DFT results

According to r2SCAN+rVV10, Sc$_{2}$PuI$_{6}$ (C2/m) has a hole effective mass along the a axis of 0.83 m_0 and a m$_{h}$* along b of 1.4 m_0. At the DFT-r2SCAN level, Rh$_{8}$Pd (I4/mmm) shows an unscreened intraband plasma energy of 7.22 eV, a lowest principal unscreened plasma frequency of 7.14 eV, an energy of the lowest plasmon mode of 8.90 eV, a LSPR quality factor −ε′/ε″ (λ = 633 nm) of 1.3, a solar absorptance α$_{s}$ (opaque) of 16 % and a VLT (10 nm film) of 11 %. According to r2SCAN+SOC, C7H12O6 (P21) has a magnitude of the valence-band spin splitting of 0.00 meV and a spin-orbit-induced spin splitting in the conduction band of 0.00 meV. According to r2SCAN+rVV10, SrAu$_{2}$SiS$_{4}$ (I222) has a first-order pressure coefficient of the electronic gap of -181 meV/GPa, a calculated volumetric deformation potential of the energy gap of 6.18 eV, a calculated slope of the minimum direct gap vs. ln(V/V$_{0}$) of 6.17 eV and a bulk modulus of 34.2 GPa.